{"compound": "Pt-Ni compound Pt2Ni", "space_group": "I4/mmm, no. 139", "system": "(001) surface, 11.0 Å slab", "method": "MEAM (force field)", "surface energy [J/m²]": 2.02}
{"compound": "V7Mo2", "space_group": "C2/m", "system": "(001) surface, 8.5 Å film", "method": "DFT-PBEsol", "surface energy [J/m²]": 3.04}
{"compound": "Ga4AlP3Sb2", "space_group": "Cm, no. 8", "system": "(010) surface, 8.1 Å slab", "method": "optPBE-vdW", "remark": "doubtful: it includes the strain energy of another functional's geometry", "surface energy [J/m²]": 0.67}
{"compound": "Rb4Hg2O", "space_group": "C2/m", "system": "(110) surface, 12.3 Å film", "method": "DFT-PBEsol", "surface energy [J/m²]": 0.15}
{"compound": "potassium lanthanum fluoride K3LaF6", "space_group": "C2/m, no. 12", "system": "(010) surface, 10.0 Å slab", "method": "HISS+SOC", "remark": "doubtful: it includes the strain energy of another functional's geometry", "surface energy [J/m²]": 0.27}
{"compound": "Li2SnF6", "space_group": "P42/mnm", "system": "(001) surface, 4.6 Å film", "method": "PET-OMat-S+D3(BJ) (machine-learned potential)", "surface energy [J/m²]": 0.42}
{"compound": "Fe-Pt-Al compound Fe2Pt3Al", "space_group": "Cmmm, no. 65", "system": "(010) surface, 5.8 Å slab", "method": "HISS", "remark": "doubtful: it includes the strain energy of another functional's geometry", "surface energy [J/m²]": 1.93}
{"compound": "half-Heusler HfPtPb", "system": "(110) surface, 6.8 Å slab", "method": "DFT-PBEsol", "surface energy [J/m²]": 1.66}
{"compound": "Co-Cu-Sn compound CoCuSn6", "space_group": "R-3, no. 148", "system": "(10-10) surface, 5.3 Å slab", "method": "DFT-PBEsol", "surface energy [J/m²]": 0.56}
{"compound": "Pd-Au-In compound PdAu3In2", "space_group": "C2/m, no. 12", "system": "(001) surface, 8.9 Å slab", "method": "PET-OMat-S (machine-learned potential)", "surface energy [J/m²]": 0.57}
{"compound": "GaAl2PSb2", "space_group": "Cm, no. 8", "system": "(010) surface, 8.4 Å slab", "method": "DFT-PBEsol", "surface energy [J/m²]": 0.65}
{"compound": "Fe2Pt2Ni3", "space_group": "C2/m", "system": "(100) surface, 4.1 Å film", "method": "BEEF-vdW", "remark": "doubtful: it includes the strain energy of another functional's geometry", "surface energy [J/m²]": 2.13}
{"compound": "Pt2Pd7", "space_group": "P-31m", "system": "(11-20) surface, 4.8 Å film", "method": "DFT (r2SCAN)", "surface energy [J/m²]": 1.78}
{"compound": "calcium nickel oxide Ca2Ni3O8", "space_group": "C2/m, no. 12", "system": "(110) surface, 10.0 Å slab", "method": "PET-OMat-S (machine-learned potential)", "surface energy [J/m²]": 0.76}
{"compound": "TiTaFeCo", "space_group": "F-43m", "system": "(110) surface, 4.2 Å film", "method": "EAM (force field)", "surface energy [J/m²]": 1.95}
{"compound": "Fe-Ni compound Fe3Ni5", "space_group": "R3m, no. 160", "system": "(11-20) surface, 6.2 Å slab", "method": "N12", "remark": "doubtful: it includes the strain energy of another functional's geometry", "surface energy [J/m²]": 2.51}
{"compound": "WSi", "space_group": "P4/nmm", "system": "(101) surface, 11.0 Å film", "method": "DFT (LDA)", "remark": "doubtful: it includes the strain energy of another functional's geometry", "surface energy [J/m²]": 2.96}
{"compound": "TbRh2Ge2", "space_group": "I4/mmm", "system": "(100) surface, 8.2 Å film", "method": "DFT-PBEsol", "surface energy [J/m²]": 1.77}
{"compound": "Al6AsSb5", "space_group": "C2, no. 5", "system": "(100) surface, 12.9 Å slab", "method": "PBEsol+D3", "remark": "doubtful: it includes the strain energy of another functional's geometry", "surface energy [J/m²]": 0.74}
{"compound": "Nb-W-Mo compound Nb2WMo6", "space_group": "C2/m, no. 12", "system": "(100) surface, 12.1 Å slab", "method": "hybrid DFT (HSE06)", "remark": "doubtful: it includes the strain energy of another functional's geometry", "surface energy [J/m²]": 3.36}
{"compound": "Nb-W-Mo compound NbWMo", "space_group": "C2/m, no. 12", "system": "(100) surface, 7.8 Å slab", "method": "r2SCAN+SOC", "remark": "doubtful: it includes the strain energy of another functional's geometry", "surface energy [J/m²]": 3.33}
{"compound": "sodium praseodymium sulfide NaPrS2", "space_group": "R-3m, no. 166", "system": "(11-20) surface, 8.1 Å slab", "method": "MACE-MPA-0 (machine-learned potential)", "surface energy [J/m²]": 0.74}
{"compound": "Rh-Pt compound Rh3Pt", "space_group": "P6_3/mmc, no. 194", "system": "(0001) surface, 8.8 Å slab", "method": "DFT (r2SCAN)", "surface energy [J/m²]": 1.99}
{"compound": "barium iridium nickel arsenide BaIrNiAs2", "space_group": "I-4m2, no. 119", "system": "(100) surface, 4.0 Å slab", "method": "DFT (r2SCAN)", "surface energy [J/m²]": 0.76}